Calculated properties

Compound & Symmetry & Functional & Result \\
\hline
MgAuTa$_{2}$ & P4/mmm & PBEsol & elastic constant C$_{13}$ 109.7 GPa; elastic constant C$_{33}$ 156.3 GPa; elastic constant C$_{44}$ 103.2 GPa; free-carrier plasma energy averaged over all directions 5.560 eV; free-carrier plasma energy in the ab plane 6.335 eV; ω$_{p}$ ∥ c 3.533 eV \\
Zr$_{2}$MgSi & P4/mmm & PBEsol & elastic constant C$_{13}$ 84.38 GPa; elastic constant C$_{33}$ 133.6 GPa; elastic constant C$_{44}$ 87.86 GPa; free-carrier plasma energy averaged over all directions 4.782 eV; free-carrier plasma energy in the ab plane 4.865 eV; ω$_{p}$ ∥ c 4.610 eV \\
Zr2AgCd & P4/mmm & PBEsol & elastic constant C$_{13}$ 93.84 GPa; elastic constant C$_{33}$ 159.2 GPa; elastic constant C$_{44}$ 73.40 GPa; Poisson's ratio from the Hill-averaged bulk and shear moduli 0.347 \\
BiSc$_{2}$As & R$\bar{3}$m & PBEsol & elastic constant C$_{13}$ 62.09 GPa; elastic constant C$_{33}$ 113.3 GPa; elastic constant C$_{44}$ 58.12 GPa; Poisson's ratio from the Hill-averaged bulk and shear moduli 0.285; polycrystalline longitudinal sound velocity 4.371 km s⁻¹; transverse wave speed c$_{T}$ in a polycrystalline solid 2.397 km s⁻¹ \\
ZnHg$_{2}$MgTe$_{4}$ & R3m & HISS & elastic constant C$_{13}$ 28.26 GPa; elastic constant C$_{33}$ 77.75 GPa; elastic constant C$_{44}$ 15.20 GPa; Poisson's ratio from the Hill-averaged bulk and shear moduli 0.325; polycrystalline longitudinal sound velocity 3.277 km s⁻¹; transverse wave speed c$_{T}$ in a polycrystalline solid 1.669 km s⁻¹ \\
Zn$_{4}$SeTe$_{3}$ & I$\bar{4}$2m & PBEsol & elastic constant C$_{13}$ 42.71 GPa; elastic constant C$_{33}$ 74.75 GPa; elastic constant C$_{44}$ 33.85 GPa; Poisson's ratio from the Hill-averaged bulk and shear moduli 0.297; polycrystalline longitudinal sound velocity 3.913 km s⁻¹; transverse wave speed c$_{T}$ in a polycrystalline solid 2.104 km s⁻¹ \\
GaMn$_{2}$B$_{6}$ & R$\bar{3}$m & PBEsol & elastic constant C$_{13}$ 88.02 GPa; elastic constant C$_{33}$ 301.2 GPa; elastic constant C$_{44}$ 43.15 GPa; largest local magnetic moment (spin contribution) 2.328 μB; Poisson's ratio from the Hill-averaged bulk and shear moduli 0.312; polycrystalline longitudinal sound velocity 7.660 km s⁻¹ \\
PtCd2In & P4/mmm & PBEsol & elastic constant C$_{13}$ 89.12 GPa; elastic constant C$_{33}$ 141.3 GPa; elastic constant C$_{44}$ 19.13 GPa; free-carrier plasma energy averaged over all directions 7.664 eV; free-carrier plasma energy in the ab plane 7.771 eV; ω$_{p}$ ∥ c 7.446 eV \\